Calculated properties

Fm-3m Pt(111) on P42/mnm GeO2(110), fit 3 by r2SCAN+rVV10 with HSE06 band edges (remark: this method failed a lab check: a barrier's change between two metals on one substrate) → n-SBH 0.897 eV, p-SBH 2.85 eV
GaAs0.625P0.1875Sb0.1875/Sn0.125Ge0.875 heterojunction on a (110) GaAs substrate by HSE06 + spin-orbit coupling (remark: this method failed a lab check: barrier for electrons) → barrier height for electrons going from GaAs0.625P0.1875Sb0.1875 to Sn0.125Ge0.875 -0.300 eV
YCuO2(11-20)/AlInN2(010) [wurtzite (10-10)] stack by r2SCAN+rVV10 with HSE06 band edges → barrier height for holes going from YCuO2 to AlInN2 0.0366 eV, barrier height for electrons going from AlInN2 to YCuO2 1.45 eV
I41/a SrMoO4(101) on R-3c Al2O3(01-12) by r2SCAN+rVV10 with HSE06 band edges → barrier height for holes going from SrMoO4 to Al2O3 -0.644 eV, barrier height for electrons going from Al2O3 to SrMoO4 -3.66 eV